| crystal | space group | case | functional | remark | result |
|---|---|---|---|---|---|
| hexagonal SiSn | P6̄m2 | at 0.5 GPa | GGA-PBEsol | - | V/N 27 Å³/atom |
| orthorhombic HgP₂ | Pna2₁ | +1.5% uniaxial strain along [001] | r²SCAN | without LO-TO splitting | top zone-centre optical mode 459 1/cm |